Calculations on Pca2₁ HfO2 with 12.5% Tm on cation sites, compensated by vacancies on 3.12% of O sites (stress-free, one quasi-random Hf28Tm4O62 cell) with r²SCAN+rVV10 yield a mean static dielectric constant at fixed strain of 21.9, a clamped static relative permittivity along a (long axis) of 18.9, a static relative permittivity εr along the b axis at constant strain of 21.9 and a static dielectric constant parallel to the polarization axis c at constant strain of 24.8.
Calculations on the 8-formula-unit anatase TiO2 cell containing 1 Ca_Ti and 1 oxygen vacancy (V_O) (lowest arrangement found, stress-free, space group Cm, the ideal anatase cell's axes a ≤ b, single domain at 0 K and fixed strain) with r²SCAN+rVV10 with PBEsol's Born charges and ε∞ (remark: this method missed its lab check; the anatase cell is probably only metastable; the cell is polar, so this may be a frozen ferroelectric's response) yield an average static dielectric constant of 39.9, a total (electronic + ionic) dielectric constant along a of 57.9, a static permittivity in the b direction of 40.6 and a zero-frequency relative permittivity for E ∥ c of 21.2.
With DFT-r2SCAN, we obtain for Gd+Nb co-substituted ZrO2 with the tetragonal P42/nmc structure (cation-site fractions: 12.5% Gd, 12.5% Nb) (stress-free, one quasi-random Zr24Gd4Nb4O64 cell) (remark: the same calculation in r2SCAN+rVV10 missed its lab check) a mean static dielectric constant at fixed strain of 37.6, a lowest principal static dielectric constant at constant strain of 22.8, an intermediate principal static dielectric constant at constant strain of 44.3 and a maximum principal static dielectric constant, strain-clamped of 45.7.
With r²SCAN+rVV10, we obtain for P21/c HfO2 (clamped to the polar phase's (111) plane at -2% biaxial strain, in its own lowest orientation) (remark: not checked against measurements; the monoclinic phase is strongly distorted) a mean static dielectric constant at fixed strain of 19.9, a static relative permittivity perpendicular to the film, strain fixed, long axis ~55° and twofold axis ~55° from the normal, normal in its acute angle of 19.1, an orientationally averaged ε∞ of 4.56, a lowest principal static dielectric constant at constant strain of 14.4, an intermediate principal static dielectric constant at constant strain of 19.5 and a maximum principal static dielectric constant, strain-clamped of 25.6.
With DFT-PBEsol, we obtain for rutile TiO2 with 2 Ti replaced by Al and 2 O by F in a supercell of 8 formula units (lowest arrangement found, stress-free, space group Cm, the ideal rutile cell's axes a ≤ b, single domain at 0 K and fixed strain) (remark: the same calculation in r2SCAN+rVV10 missed its lab check; undoped rutile TiO2 comes out much too soft) an average static dielectric constant of 56.1, a total (electronic + ionic) dielectric constant along a of 44.8, a static permittivity in the b direction of 44.8 and a zero-frequency relative permittivity for E ∥ c of 78.7.
With r²SCAN+rVV10 with PBEsol's Born charges and ε∞, we obtain for TiO2 with a rutile-type crystal structure ((101) film at -1% biaxial strain, space group P21/c, the ideal rutile cell's axes, single domain at 0 K and fixed strain) (remark: this method missed its lab check; functionals disagree over twofold along one direction; undoped rutile TiO2 comes out much too soft) an average static dielectric constant of 237, a static out-of-plane permittivity of 325, a total (electronic + ionic) dielectric constant along a of 210, a static permittivity in the b direction of 193 and a zero-frequency relative permittivity for E ∥ c of 307.
Calculations on polar orthorhombic (Pca21) Hf0.5Zr0.5O2 with Nd on 12.5% of the cation sites and compensating vacancies on 3.12% of the O sites (stress-free, one quasi-random Hf14Zr14Nd4O62 cell) with DFT (LDA) yield a mean static dielectric constant at fixed strain of 24.8, a clamped static relative permittivity along a (long axis) of 21.4, a static relative permittivity εr along the b axis at constant strain of 25.4 and a static dielectric constant parallel to the polarization axis c at constant strain of 27.7.
With r²SCAN+rVV10, we obtain for tetragonal (P42/nmc) ZrO2 with Se on 1.56% of the anion sites (stress-free, Zr32O63Se cell) (remark: this method missed its lab check; the tetragonal cell is distorted, and is tetragonal only on average; the cell is held, and may deform if free; linear only in small fields; functionals disagree widely) a mean static dielectric constant at fixed strain of 151.2, a lowest principal static dielectric constant at constant strain of 19.1, an intermediate principal static dielectric constant at constant strain of 60.8 and a maximum principal static dielectric constant, strain-clamped of 373.7.
Calculations on polar orthorhombic (Pca21) ZrO2 with Cd on 9.38% of the cation sites and compensating vacancies on 4.69% of the O sites (stress-free, one quasi-random Zr29Cd3O61 cell) with DFT-HSE06 (remark: the polar phase is strongly distorted; linear only in small fields) yield a mean static dielectric constant at fixed strain of 29.6, a clamped static relative permittivity along a (long axis) of 24.3, a static relative permittivity εr along the b axis at constant strain of 27.2 and a static dielectric constant parallel to the polarization axis c at constant strain of 37.3.
Calculations on polar orthorhombic ZrO2 (space group 29) with a cation-site Ti fraction of 25% (stress-free, one quasi-random Zr24Ti8O64 cell) with DFT (LDA) yield a mean static dielectric constant at fixed strain of 32.5, a clamped static relative permittivity along a (long axis) of 27.4, a static relative permittivity εr along the b axis at constant strain of 37.2 and a static dielectric constant parallel to the polarization axis c at constant strain of 32.7.
Calculations on Lu+Nb co-substituted ZrO2 with the tetragonal P42/nmc structure (cation-site fractions: 6.25% Lu, 6.25% Nb) (stress-free, one quasi-random Zr28Lu2Nb2O64 cell) with DFT (LDA) (remark: the same calculation in r2SCAN+rVV10 missed its lab check) yield a mean static dielectric constant at fixed strain of 38.6, a lowest principal static dielectric constant at constant strain of 23.1, an intermediate principal static dielectric constant at constant strain of 40.3 and a maximum principal static dielectric constant, strain-clamped of 52.3.
Calculations on polar orthorhombic Hf0.5Zr0.5O2 (space group 29) with a cation-site Te fraction of 6.25% (stress-free, one quasi-random Hf15Zr15Te2O64 cell) with DFT-r2SCAN yield a mean static dielectric constant at fixed strain of 24.7, a clamped static relative permittivity along a (long axis) of 22.5, a static relative permittivity εr along the b axis at constant strain of 26.8 and a static dielectric constant parallel to the polarization axis c at constant strain of 24.7.
Calculations on polar orthorhombic (Pca21) Hf0.5Zr0.5O2 with Tb on 12.5% of the cation sites and compensating vacancies on 3.12% of the O sites (stress-free, one quasi-random Hf14Zr14Tb4O62 cell) with DFT-HSE06 yield a mean static dielectric constant at fixed strain of 24.1, a clamped static relative permittivity along a (long axis) of 20.3, a static relative permittivity εr along the b axis at constant strain of 24.1 and a static dielectric constant parallel to the polarization axis c at constant strain of 28.0.
Calculations on the 8-formula-unit perovskite SrTiO3 cell containing 1 Sc and 1 Ta in place of Ti atoms (lowest arrangement found, stress-free, space group P1, pseudocubic axes a ≤ b ≤ c, single domain at 0 K and fixed strain) with DFT-PBEsol (remark: the same calculation in r2SCAN+rVV10 missed its lab check; a very soft mode makes the permittivity uncertain along one axis; functionals give different space groups; the cell is polar, so this may be a frozen ferroelectric's response; omits the quantum motion that keeps real SrTiO3 non-polar) yield an average static dielectric constant of 160, a total (electronic + ionic) dielectric constant along a of 224, a static permittivity in the b direction of 190 and a zero-frequency relative permittivity for E ∥ c of 67.3.
With DFT (LDA), we obtain for polar orthorhombic ZrO2 whose cation sites are 3.12% Al and 3.12% Gd, with 1.56% of the O sites vacant to compensate (stress-free, one quasi-random Zr30AlGdO63 cell) a mean static dielectric constant at fixed strain of 25.1, a clamped static relative permittivity along a (long axis) of 20.6, a static relative permittivity εr along the b axis at constant strain of 26.7 and a static dielectric constant parallel to the polarization axis c at constant strain of 28.1.
With r²SCAN+rVV10 with PBEsol's Born charges and ε∞, we obtain for rutile-structured TiO2 with 2 aluminum substituted for titanium and 1 missing oxygen atom per 16 formula units (lowest arrangement found, (101) film at -2% biaxial strain, space group P1, the ideal rutile cell's axes, single domain at 0 K and fixed strain) (remark: this method missed its lab check; the rutile cell can't hold a distortion that may lower it; functionals disagree over twofold along one direction; for one orientation of the dopants; the cell is polar, so this may be a frozen ferroelectric's response; undoped rutile TiO2 comes out much too soft) an average static dielectric constant of 136, a static out-of-plane permittivity of 241, a total (electronic + ionic) dielectric constant along a of 74.0, a static permittivity in the b direction of 68.7 and a zero-frequency relative permittivity for E ∥ c of 266.
Calculations on m-ZrO2 (space group P21/c) with substitutional Y at 12.5% of cation sites and F at 6.25% of anion sites (stress-free, one quasi-random Zr28Y4O60F4 cell) with DFT-r2SCAN yield a mean static dielectric constant at fixed strain of 19.0, a lowest principal static dielectric constant at constant strain of 16.3, an intermediate principal static dielectric constant at constant strain of 19.9 and a maximum principal static dielectric constant, strain-clamped of 20.7.
With DFT-PBEsol, we obtain for polar orthorhombic (Pca21) Hf0.5Zr0.5O2 with Sc on 6.25% of the cation sites and compensating vacancies on 1.56% of the O sites ((111) film at -2% biaxial strain, one quasi-random Hf15Zr15Sc2O63 cell) (remark: not checked against measurements) a mean static dielectric constant at fixed strain of 22.9, a static relative permittivity εr along the film normal at constant strain of 23.7, an orientationally averaged ε∞ of 5.29, a clamped static relative permittivity along a (long axis) of 20.0, a static relative permittivity εr along the b axis at constant strain of 24.1 and a static dielectric constant parallel to the polarization axis c at constant strain of 24.6.
Calculations on monoclinic (P21/c) Hf0.5Zr0.5O2 with Y on 12.5% and Ge on 6.25% of cation sites and compensating vacancies on 3.12% of O sites (stress-free, one quasi-random Hf13Zr13Y4Ge2O62 cell) with r²SCAN+rVV10 yield a mean static dielectric constant at fixed strain of 17.8, a lowest principal static dielectric constant at constant strain of 15.2, an intermediate principal static dielectric constant at constant strain of 18.4 and a maximum principal static dielectric constant, strain-clamped of 19.6.
Calculations on monoclinic (P21/c) Hf0.5Zr0.5O2 with Ge on 6.25% of the cation sites and Ti on 6.25% of the cation sites (stress-free, one quasi-random Hf14Zr14Ge2Ti2O64 cell) with DFT-PBEsol yield a mean static dielectric constant at fixed strain of 21.8, a lowest principal static dielectric constant at constant strain of 17.8, an intermediate principal static dielectric constant at constant strain of 22.3 and a maximum principal static dielectric constant, strain-clamped of 25.2.
Calculations on the 8-formula-unit anatase TiO2 cell containing 1 substitutional Ga_Ti and 1 interstitial Li_i (lowest arrangement found, stress-free, space group P222, the ideal anatase cell's axes a ≤ b, single domain at 0 K and fixed strain) with DFT-PBEsol (remark: the same calculation in r2SCAN+rVV10 missed its lab check) yield an average static dielectric constant of 70.9, a total (electronic + ionic) dielectric constant along a of 91.3, a static permittivity in the b direction of 91.3 and a zero-frequency relative permittivity for E ∥ c of 30.0.
With DFT-PBEsol, we obtain for Pca2₁ Hf0.5Zr0.5O2 with 6.25% Y on cation sites, compensated by vacancies on 1.56% of O sites ((111) film at 0% biaxial strain, one quasi-random Hf15Zr15Y2O63 cell) (remark: not checked against measurements) a mean static dielectric constant at fixed strain of 24.2, a static relative permittivity εr along the film normal at constant strain of 23.9, an orientationally averaged ε∞ of 5.24, a clamped static relative permittivity along a (long axis) of 21.1, a static relative permittivity εr along the b axis at constant strain of 26.0 and a static dielectric constant parallel to the polarization axis c at constant strain of 25.6.
With DFT (LDA), we obtain for an anatase-based superlattice with TiO2 and SnO2 layers parallel to the (001) plane (3 and 1 cation planes in turn, stress-free, space group P-4m2, the ideal anatase cell's axes a ≤ b, single domain at 0 K and fixed strain) (remark: the same calculation in r2SCAN+rVV10 missed its lab check) an average static dielectric constant of 40.0, a static dielectric constant perpendicular to the layers of 17.9, a total (electronic + ionic) dielectric constant along a of 51.1, a static permittivity in the b direction of 51.1 and a zero-frequency relative permittivity for E ∥ c of 17.9.
Calculations on B-doped m-Hf0.5Zr0.5O2 (P21/c), 12.5 cat% B, with 3.12% compensating O vacancies (stress-free, one quasi-random Hf14Zr14B4O62 cell) with DFT-PBEsol yield a mean static dielectric constant at fixed strain of 17.2, a lowest principal static dielectric constant at constant strain of 15.0, an intermediate principal static dielectric constant at constant strain of 17.7 and a maximum principal static dielectric constant, strain-clamped of 18.9.
With DFT (LDA), we obtain for Sc-doped m-ZrO2 (P21/c), 6.25 cat% Sc, with 1.56% compensating O vacancies (stress-free, one quasi-random Zr30Sc2O63 cell) a mean static dielectric constant at fixed strain of 19.1, a lowest principal static dielectric constant at constant strain of 16.0, an intermediate principal static dielectric constant at constant strain of 19.8 and a maximum principal static dielectric constant, strain-clamped of 21.4.
With DFT-HSE06, we obtain for Sc+Ta co-substituted Hf0.5Zr0.5O2 with the tetragonal P42/nmc structure (cation-site fractions: 6.25% Sc, 6.25% Ta) (stress-free, one quasi-random Hf14Zr14Sc2Ta2O64 cell) (remark: the same calculation in r2SCAN+rVV10 missed its lab check) a mean static dielectric constant at fixed strain of 62.1, a lowest principal static dielectric constant at constant strain of 18.5, an intermediate principal static dielectric constant at constant strain of 77.6 and a maximum principal static dielectric constant, strain-clamped of 90.0.
Calculations on polar orthorhombic HfO2 (space group 29) with a cation-site Ti fraction of 12.5% ((111) film at 0% biaxial strain, one quasi-random Hf28Ti4O64 cell) with DFT-r2SCAN (remark: not checked against measurements) yield a mean static dielectric constant at fixed strain of 26.9, a static relative permittivity εr along the film normal at constant strain of 25.9, an orientationally averaged ε∞ of 4.97, a clamped static relative permittivity along a (long axis) of 22.4, a static relative permittivity εr along the b axis at constant strain of 29.3 and a static dielectric constant parallel to the polarization axis c at constant strain of 29.1.
Calculations on tetragonal (P42/nmc) Hf0.5Zr0.5O2 with Al on 12.5% of the cation sites and compensating vacancies on 3.12% of the O sites (clamped to the polar phase's (111) plane at -2% biaxial strain, in its own lowest orientation, one quasi-random Hf14Zr14Al4O62 cell) with DFT-PBEsol (remark: the same calculation in r2SCAN+rVV10 missed its lab check; the tetragonal cell is distorted, and is tetragonal only on average) yield a mean static dielectric constant at fixed strain of 25.8, a static κ normal to the film at fixed strain, fourfold axis about 55° off the film normal of 25.9, a lowest principal static dielectric constant at constant strain of 21.4, an intermediate principal static dielectric constant at constant strain of 25.4 and a maximum principal static dielectric constant, strain-clamped of 30.7.
With r²SCAN+rVV10 with PBEsol's Born charges and ε∞, we obtain for rutile TiO2 with 2 Y for Ti and 1 O vacancy in 8 formula units (lowest arrangement found, (110) film clamped to the lattice of IrO2, space group Cm, the ideal rutile cell's axes a ≤ b, single domain at 0 K and fixed strain) (remark: this method missed its lab check; the rutile cell is partly reconstructed; functionals disagree on how polar it is; for one orientation of the dopants; the cell is polar, so this may be a frozen ferroelectric's response; undoped rutile TiO2 comes out much too soft) an average static dielectric constant of 51.0, a static out-of-plane permittivity of 15.8, a total (electronic + ionic) dielectric constant along a of 25.8, a static permittivity in the b direction of 33.0 and a zero-frequency relative permittivity for E ∥ c of 94.3.
Calculations on La-doped, O-deficient tetragonal ZrO2 (P42/nmc) with La on 6.25% of cation sites and compensating vacancies on 1.56% of O sites (clamped to the polar phase's (001) plane at -3% biaxial strain, in its own lowest orientation, one quasi-random Zr30La2O63 cell) with r²SCAN+rVV10 (remark: this method missed its lab check; functionals disagree widely) yield a mean static dielectric constant at fixed strain of 43.3, an out-of-plane static permittivity at constant strain, with the four-fold axis perpendicular to the film of 19.8, a lowest principal static dielectric constant at constant strain of 19.8, an intermediate principal static dielectric constant at constant strain of 49.1 and a maximum principal static dielectric constant, strain-clamped of 61.1.
With DFT-PBEsol, we obtain for monoclinic (P21/c) HfO2 with La on 12.5% and Ti on 6.25% of cation sites and compensating vacancies on 3.12% of O sites (stress-free, one quasi-random Hf26La4Ti2O62 cell) a mean static dielectric constant at fixed strain of 22.1, a lowest principal static dielectric constant at constant strain of 17.5, an intermediate principal static dielectric constant at constant strain of 22.9 and a maximum principal static dielectric constant, strain-clamped of 26.0.
With DFT-r2SCAN, we obtain for P21/c ZrO2 (clamped to the polar phase's (111) plane at +1% biaxial strain, in its own lowest orientation) (remark: not checked against measurements) a mean static dielectric constant at fixed strain of 21.6, a clamped out-of-plane static dielectric constant, long axis tilted ~55° and 2-fold axis ~55° from the film normal, the normal lying within the obtuse angle of 22.8, an orientationally averaged ε∞ of 5.04, a lowest principal static dielectric constant at constant strain of 18.7, an intermediate principal static dielectric constant at constant strain of 22.6 and a maximum principal static dielectric constant, strain-clamped of 23.7.